- Ge-doped m-ZrO₂ (P21/c), 6.25 cat% Ge, clamped to the polar phase's (001) plane at -1% biaxial strain, in its own lowest orientation, one quasi-random Zr30Ge2O64 cell: LDA (remark: not checked against measurements) relative energy with respect to the ferroelectric Pca2_1 film -28.0 meV per formula unit
- P42/nmc-phase Hf₀.₅Zr₀.₅O₂ whose cation sites are 6.25% Al and whose O sites are 1.56% vacant, the vacancies compensating the dopant, clamped to the polar phase's (001) plane at -2% biaxial strain, in its own lowest orientation, one quasi-random Hf15Zr15Al2O63 cell: r2SCAN (remark: the same calculation in r2SCAN+rVV10 missed its lab check) relative energy with respect to the ferroelectric Pca2_1 film 14.4 meV per formula unit
- tetragonal (P42/nmc) Hf₀.₅Zr₀.₅O₂ doped with 6.25 at.% Ge (cation basis), clamped to the polar phase's (001) plane at -2% biaxial strain, in its own lowest orientation, one quasi-random Hf15Zr15Ge2O64 cell: HSE06 on r²SCAN+rVV10 geometries (remark: the same calculation in r2SCAN+rVV10 missed its lab check) relative energy with respect to the ferroelectric Pca2_1 film -1.8 meV per formula unit
- antipolar orthorhombic Pbca ZrO₂ with a silicon cation fraction of 6.25%, clamped to the polar phase's (001) plane at -2% biaxial strain, in its own lowest orientation, one quasi-random Zr30Si2O64 cell: r2SCAN (remark: not checked against measurements) relative energy with respect to the ferroelectric Pca2_1 film 6.4 meV per formula unit